{"formula": "Ag3Bi3SnSe8", "sg": "R-3m", "xc": "r2SCAN+rVV10", "partial DOS of Ag 4d states at EF per eV and Ag atom": 0.009, "partial DOS of Bi 6s states at EF per eV and Bi atom": 0.004, "partial DOS of Bi 6p states at EF per eV and Bi atom": 0.001, "partial DOS of Sn 5s states at EF per eV and Sn atom": 0.023, "partial DOS of Sn 5p states at EF per eV and Sn atom": 0.001, "partial DOS of Se 4p states at EF per eV and Se atom": 0.019}
{"formula": "Mo3Mn", "sg": "Pm-3n", "xc": "r2SCAN meta-GGA", "partial DOS of Mo 4d states at EF per eV and Mo atom": 0.83, "partial DOS of Mn 3d states at EF per eV and Mn atom": 0.86}
{"formula": "NbIr2Cu", "sg": "I4/mmm", "xc": "r2SCAN meta-GGA", "partial DOS of Nb 4d states at EF per eV and Nb atom": 0.42, "partial DOS of Ir 5d states at EF per eV and Ir atom": 0.57, "partial DOS of Cu 3d states at EF per eV and Cu atom": 0.17}
{"formula": "La2Ni4AuSn3", "sg": "P-4m2", "xc": "r2SCAN meta-GGA", "partial DOS of La 5d states at EF per eV and La atom": 0.79, "partial DOS of La 4f states at EF per eV and La atom": 0.090, "partial DOS of Ni 3d states at EF per eV and Ni atom": 0.73, "partial DOS of Au 5d states at EF per eV and Au atom": 0.16, "partial DOS of Sn 5s states at EF per eV and Sn atom": 0.044, "partial DOS of Sn 5p states at EF per eV and Sn atom": 0.55}
{"formula": "Pt2Mo-type MoNi2", "xc": "r2SCAN meta-GGA", "partial DOS of Mo 4d states at EF per eV and Mo atom": 0.80, "partial DOS of Ni 3d states at EF per eV and Ni atom": 0.53}
{"formula": "ZrNi4Zn8", "sg": "I4/mmm", "xc": "r2SCAN meta-GGA", "partial DOS of Zr 4d states at EF per eV and Zr atom": 1.87, "partial DOS of Ni 3d states at EF per eV and Ni atom": 0.62, "partial DOS of Zn 3d states at EF per eV and Zn atom": 0.014}
{"formula": "BaPtZn2Ge", "sg": "I4mm", "xc": "r2SCAN meta-GGA", "partial DOS of Ba 5d states at EF per eV and Ba atom": 0.55, "partial DOS of Pt 5d states at EF per eV and Pt atom": 0.19, "partial DOS of Zn 3d states at EF per eV and Zn atom": 0.008, "partial DOS of Ge 4s states at EF per eV and Ge atom": 0.032, "partial DOS of Ge 4p states at EF per eV and Ge atom": 0.50}
{"formula": "LiB15", "sg": "Imma", "xc": "r2SCAN meta-GGA", "partial DOS of B 2p states at EF per eV and B atom": 0.021}
{"formula": "SrRh2GeSi", "sg": "P4/nmm", "xc": "r2SCAN meta-GGA", "partial DOS of Sr 4d states at EF per eV and Sr atom": 0.40, "partial DOS of Rh 4d states at EF per eV and Rh atom": 0.39, "partial DOS of Ge 4s states at EF per eV and Ge atom": 0.043, "partial DOS of Ge 4p states at EF per eV and Ge atom": 0.50, "partial DOS of Si 3p states at EF per eV and Si atom": 0.31}
{"formula": "ZrPt6Cu5", "sg": "Cmmm", "xc": "r2SCAN meta-GGA", "partial DOS of Zr 4d states at EF per eV and Zr atom": 0.28, "partial DOS of Pt 5d states at EF per eV and Pt atom": 0.31, "partial DOS of Cu 3d states at EF per eV and Cu atom": 0.16}
{"formula": "LiLaTe", "sg": "P-6m2", "xc": "r2SCAN+rVV10", "partial DOS of La 5d states at EF per eV and La atom": 0.18, "partial DOS of La 4f states at EF per eV and La atom": 0.040, "partial DOS of Te 5s states at EF per eV and Te atom": 0.003, "partial DOS of Te 5p states at EF per eV and Te atom": 0.008}
{"formula": "BaPdAs", "sg": "I41md", "xc": "r2SCAN+rVV10", "partial DOS of Ba 5d states at EF per eV and Ba atom": 0.28, "partial DOS of Pd 4d states at EF per eV and Pd atom": 0.43, "partial DOS of As 4s states at EF per eV and As atom": 0.013, "partial DOS of As 4p states at EF per eV and As atom": 0.79}
{"formula": "Sc5Mg4Ag", "sg": "P4/mmm", "xc": "r2SCAN meta-GGA", "partial DOS of Sc 3d states at EF per eV and Sc atom": 1.23, "partial DOS of Ag 4d states at EF per eV and Ag atom": 0.064}
{"formula": "PbTi4S8", "sg": "R-3m", "xc": "r2SCAN meta-GGA", "partial DOS of Pb 6s states at EF per eV and Pb atom": 0.013, "partial DOS of Pb 6p states at EF per eV and Pb atom": 0.13, "partial DOS of Ti 3d states at EF per eV and Ti atom": 1.26, "partial DOS of S 3p states at EF per eV and S atom": 0.099}
{"formula": "CaScAl4", "sg": "F-43m", "xc": "r2SCAN meta-GGA", "partial DOS of Ca 3d states at EF per eV and Ca atom": 0.47, "partial DOS of Sc 3d states at EF per eV and Sc atom": 1.19, "partial DOS of Al 3p states at EF per eV and Al atom": 0.30}
{"formula": "Ce2Mn2C3", "sg": "C2/m", "xc": "r2SCAN meta-GGA", "partial DOS of Ce 5d states at EF per eV and Ce atom": 0.23, "partial DOS of Ce 4f states at EF per eV and Ce atom": 1.00, "partial DOS of Mn 3d states at EF per eV and Mn atom": 0.37, "partial DOS of C 2p states at EF per eV and C atom": 0.061}
{"formula": "CuRhIrS4", "sg": "Imma", "xc": "r2SCAN meta-GGA", "partial DOS of Cu 3d states at EF per eV and Cu atom": 0.55, "partial DOS of Rh 4d states at EF per eV and Rh atom": 0.42, "partial DOS of Ir 5d states at EF per eV and Ir atom": 0.75, "partial DOS of S 3p states at EF per eV and S atom": 0.53}
{"formula": "WMnB", "sg": "Pnma", "xc": "r2SCAN meta-GGA", "partial DOS of W 5d states at EF per eV and W atom": 0.32, "partial DOS of Mn 3d states at EF per eV and Mn atom": 0.47, "partial DOS of B 2p states at EF per eV and B atom": 0.080}
{"formula": "CaZrPt2Ga2", "sg": "P-3m1", "xc": "r2SCAN meta-GGA", "partial DOS of Ca 3d states at EF per eV and Ca atom": 0.24, "partial DOS of Zr 4d states at EF per eV and Zr atom": 0.92, "partial DOS of Pt 5d states at EF per eV and Pt atom": 0.31, "partial DOS of Ga 4s states at EF per eV and Ga atom": 0.017, "partial DOS of Ga 4p states at EF per eV and Ga atom": 0.58}
{"formula": "L12 MnZn3", "sg": "Pm-3m", "xc": "r2SCAN meta-GGA", "partial DOS of Mn 3d states at EF per eV and Mn atom": 0.79, "partial DOS of Zn 3d states at EF per eV and Zn atom": 0.008}
{"formula": "LaRhSi", "sg": "P213", "xc": "r2SCAN meta-GGA", "partial DOS of La 5d states at EF per eV and La atom": 0.35, "partial DOS of La 4f states at EF per eV and La atom": 0.044, "partial DOS of Rh 4d states at EF per eV and Rh atom": 0.22, "partial DOS of Si 3p states at EF per eV and Si atom": 0.22}
{"formula": "Hf2NbVGe2", "sg": "Immm", "xc": "r2SCAN meta-GGA", "partial DOS of Hf 5d states at EF per eV and Hf atom": 0.44, "partial DOS of Nb 4d states at EF per eV and Nb atom": 0.48, "partial DOS of V 3d states at EF per eV and V atom": 0.92, "partial DOS of Ge 4s states at EF per eV and Ge atom": 0.003, "partial DOS of Ge 4p states at EF per eV and Ge atom": 0.077}
{"formula": "ScCuAuAl", "sg": "F-43m", "xc": "r2SCAN meta-GGA", "partial DOS of Sc 3d states at EF per eV and Sc atom": 0.71, "partial DOS of Cu 3d states at EF per eV and Cu atom": 0.12, "partial DOS of Au 5d states at EF per eV and Au atom": 0.090, "partial DOS of Al 3p states at EF per eV and Al atom": 0.35}
{"formula": "Sc4ZrP5", "sg": "Immm", "xc": "r2SCAN meta-GGA", "partial DOS of Sc 3d states at EF per eV and Sc atom": 0.20, "partial DOS of Zr 4d states at EF per eV and Zr atom": 0.52, "partial DOS of P 3p states at EF per eV and P atom": 0.084}